With r2SCAN, we obtain for monoclinic Ba₄Ir₃O₁₀ [P2₁/c] an imaginary part of the dielectric constant due to interband transitions at 3 eV of 2.1 and an imaginary part of the dielectric constant due to interband transitions at 5 eV of 3.1. Calculations on hexagonal LaNiIn [P-62m] with r2SCAN yield an imaginary part of the dielectric constant due to interband transitions at 3 eV of 12 and an imaginary part of the dielectric constant due to interband transitions at 5 eV of 5.0. Calculations on Mg8Au2Ga3 [Cmmm] with r2SCAN yield an imaginary part of the dielectric constant due to interband transitions at 3 eV of 11 and an imaginary part of the dielectric constant due to interband transitions at 5 eV of 2.4. Calculations on tetragonal Lu₂BiO₂ [I4/mmm] with r2SCAN yield an imaginary part of the dielectric constant due to interband transitions at 0.5 eV of 19, an imaginary part of the dielectric constant due to interband transitions at 0.75 eV of 3.9, an imaginary part of the dielectric constant due to interband transitions at 1 eV of 1.5, an imaginary part of the dielectric constant due to interband transitions at 1.25 eV of 0.69, an imaginary part of the dielectric constant due to interband transitions at 1.5 eV of 0.36 and an imaginary part of the dielectric constant due to interband transitions at 2 eV of 0.21.